Task: estimate the DFT (PBEsol) result for a (010) film of SnSiO4 (about 9 Å thick ({100} on the underlying tetragonal axes), with S for the outermost O).
Answer: average nearest-neighbor distance 1.834 Å, z_max − z_min of the atomic positions 10.82 Å and nearest-neighbour distance from a substitution site to the rest of the slab 2.151 Å

Task: estimate the SCAN result for ScSbSe2Te [R3m].
Answer: average electron effective mass 0.69 m_e

Task: estimate the DFT-LDA result for the (100) surface of ZrGe [Pnma] (14.2 Å film).
Answer: work function 3.08 eV

Task: estimate the DFT (PBE) result for neutral Si on the Hf site (Si_Hf) in ordered Hf0.5Ti0.5Si2 [Amm2] (pure-element reservoirs, 30-atom supercell).
Answer: defect formation energy 3.97 eV

Q: What does DFT (PBE) give for an Al-on-Si substitution (Al_Si) in GeSi2O6 [C2] (dopant: Al, 12.5%)?
A: The cell spin magnetic moment is 1 μB and the largest local magnetic moment (spin contribution) is 0.152 μB.

Task: estimate the DFT (PBE) result for GaAl2Li3O6(10-10) surface [P31m] (4.6-Å-thick slab).
Answer: γ_surf 1.12 J m-2

Q: What does vdW-DF-cx give for WHfO4(100) surface [I-4m2] (6.0-Å-thick slab)?
A: The near-Fermi-level density of states (DOS, window half-width ≈ 0.2 eV) is 0.422 states/eV per atom.

Q: What does HSE06 hybrid DFT give for SnZr2HfO8 [P-1]?
A: The theoretical energy gap is 4.31 eV.

Task: estimate the PET-OMAD-S (machine-learned potential) result for GeSi2C2Sn [Cm].
Answer: volume per atom 15.0 Å³ per atom

Task: estimate the DFT-LDA result for a P-on-Se substitution (P_Se) in a sheet of NbSe2 (+0.5% in-plane biaxial strain, 12.5% P doping).
Answer: work function 5.30 eV

Task: estimate the DFT-LDA result for a sheet of ReAg2Cl6 [R-3] (2 layers).
Answer: largest local magnetic moment (spin contribution) 2.036 μB

Task: estimate the DFT (PBE) result for the (110) surface of thortveitite (Sc2Si2O7) [C2/m] (15.4 Å film).
Answer: theoretical energy gap 3.94 eV

Q: What does PBE+D3(BJ) give for the neutral S vacancy (V_S) (site 1 of 2) in Nb2S2SeTe [P3m1] (cell size N_atoms = 24) (remark: doubtful)?
A: The near-Fermi-level density of states (DOS, window half-width ≈ 0.4 eV) is 0.702 states/eV per atom.

Q: What does DFT (PBEsol) give for the neutral As vacancy (V_As) in GaBAsSb [R3m] (cell size N_atoms = 28) (remark: doubtful)?
A: The cell spin magnetic moment is 0.481 μB and the largest local magnetic moment (spin contribution) is 0.062 μB.

Q: What does DFT (PBE) give for Cd2Zn2MgO5 [Cm]?
A: The theoretical energy gap is 0.52 eV.

Task: estimate the r2SCAN meta-GGA result for the (100) surface of NaCuSe [P4/nmm] (6.0 Å film).
Answer: ionization energy 3.59 eV

Q: What does DFT (PBEsol) give for AlB2-type NbB2(11-20) surface [P6/mmm] (10.8-Å-thick slab)?
A: The work function is 4.87 eV.
In experiments on NbB2 (P6/mmm), the work function is 3.65 eV (probably effective work function, thermionic emission).

Q: What does r2SCAN meta-GGA give for a nanosheet of In2MgSe4 [R-3m] (2 monolayers)?
A: The directionally averaged hole effective mass (harmonic mean) is 1.276 m_e.

Q: What does DFT (PBEsol) give for AlIn2As3(010) surface [Cc] (12.8-Å-thick slab)?
A: The ionization energy is 4.95 eV.

Task: estimate the rev-vdW-DF2 result for HfN(11-20) surface [P63mc] (5.2-Å-thick slab).
Answer: work function 3.23 eV
When HfN (Fm-3m) is measured, the work function is 3.7 eV.

Q: What does DFT (PBEsol) give for LiInTe2 [P3m1]?
A: The theoretical energy gap is 0.00 eV.
Measurements on LiInTe2 (chalcopyrite, I-42d) find a band gap of 1.46 eV.

Q: What does WC give for a (101)-cut slab of Mn2BaP2 (thickness t ≈ 7 Å)?
A: The magnetic moment is 0.84 Bohr magnetons per atom.

Task: estimate the DFT (PBE) result for Si(111) surface (film thickness: 15.7 Å, termination: H).
Answer: ionization energy 4.75 eV

Task: estimate the vdW-DF-cx result for the (0001) surface of beta-Si3N4 [P63/m] (7.3 Å film).
Answer: ionization energy 5.74 eV

Q: What does DFT (PBEsol) give for NiAs-type ZrTe(11-20) surface (7.5-Å-thick slab)?
A: The near-Fermi-level density of states (DOS, window half-width ≈ 0.4 eV) is 0.703 states/eV per atom.

Q: What does HSE06+D4 give for P substituting for O (4-fold site) in hexagonal La2O3 [P-3m1] (5.56% P)?
A: The theoretical largest energy gap near the Fermi level is 2.832 eV, the theoretical E_gap (HOMO-LUMO) is 0.000 eV, the cell spin magnetic moment is 1 μB and the largest local magnetic moment (spin contribution) is 0.505 μB.
In experiments on undoped La2O3 (P-3m1), the band gap is 5.4 eV.

Task: estimate the DFT (PBEsol) result for a neutral O vacancy (site 3 of 6) in CdMnTi2O6 [Pc] (40-atom cell) (remark: not the ground state).
Answer: mean radial shift ⟨Δr⟩ of the defect's first neighbours (negative if inward) -0.033 Å and largest host-atom relaxation distance 0.523 Å

Q: What does DFT (PBEsol) give for a (001)-cut slab of AlPt (thickness t ≈ 7 Å)?
A: The lattice constant a is 4.868 Å, the lattice parameter b is 4.868 Å, the average nearest-neighbor distance is 2.523 Å and the z_max − z_min of the atomic positions is 5.564 Å.

Task: estimate the PET-OMat-S (machine-learned potential) result for a nanosheet of Ge2SbScSe5 [P3m1] (1-layer) (remark: doubtful: it includes the strain energy of another functional's geometry).
Answer: heat of formation -0.61 eV atom⁻¹

Q: What does HSE06@PBE give for a (100)-cut slab of Al2O3 (thickness t ≈ 12 Å)?
A: The ionization energy is 8.29 eV.

Task: estimate the DFT (PBEsol) result for ordered In0.5Ga0.5Sb(11-20) surface [P3m1] (8.9-Å-thick slab).
Answer: γ_surf 0.40 J m-2

Task: estimate the revPBE result for an I-on-S substitution (I_S) (next to 1 Cd and 3 Zn) in ordered Cd0.5Zn0.5S [P3m1] (dopant: I, 25%).
Answer: theoretical largest energy gap near the Fermi level 1.040 eV and theoretical E_gap (HOMO-LUMO) 0.000 eV